Simulation summary

barium dititanate (Pnma) was studied in r²SCAN+U, where its magnetic moment equals 0.00 μB/atom. Within hybrid DFT (HSE06), Na2Zn2S3 (P2_1/c) is found to have an E_f of -1.03 eV/atom. Rb2Hf3Te6 (C2/m) was studied in r²SCAN+rVV10, where its B_0 equals 32 GPa. the (110) RbAg3Te2 surface (C2/m) was studied in r²SCAN+rVV10, where its specific surface energy equals 0.44 J/m^2. Within r²SCAN+U, Ba16Mn7CrO32 (C2/m) is found to have a calculated energy gap of 0.59 eV. Within a hydrogen-like model (on r²SCAN+rVV10's band mass), a hydrogen interstitial in PbSnTe2 (P4/mmm) (remark: a hydrogen-like estimate) is found to have a min(E_T − E_V, E_C − E_T) for the deepest defect level of 0.00 eV and an acceptor CTL w.r.t. VBM of 0.00 eV. Within hybrid DFT (HSE06), CaAl2As2O7 (R-3c) is found to have a calculated energy gap of 5.57 eV. Within r²SCAN+rVV10, against HSE06's band edges, a gallium interstitial in Bi4Te3Se3 (R3m) is found to have a min(E_T − E_V, E_C − E_T) for the deepest defect level of 0.16 eV.